Within DFT-PBEsol, monoclinic FeCo3Pt (space group P2_1/m, #11) (at 4 GPa) is found to have a calculated energy gap of 0.0 eV.
monoclinic TiMnAu6 (space group C2/m, #12) was studied in hybrid DFT (HSE06), where its calculated energy gap equals 0.0 eV.
tetragonal HgTa2O6 (space group P4_2/mnm, #136) was studied in DFT (r2SCAN), where its calculated energy gap equals 2.8 eV.
Within hybrid DFT (HSE06), monoclinic Cs4CdZnGe2 (space group C2/m, #12) (at the lattice parameters of Cs4CdZnPb2) is found to have a calculated energy gap of 0.4 eV.